| Formula | Space group | Functional | Remark | Alloy formation enthalpy from the P4/mmm parent compounds Pt2CoAl3 and Pt2CuAl3 [meV atom⁻¹] |
|---|---|---|---|---|
| tetragonal Al6CuCoPt4 | I4/mmm | AM05 | doubtful: it includes the strain energy of another functional's geometry | 5.120 |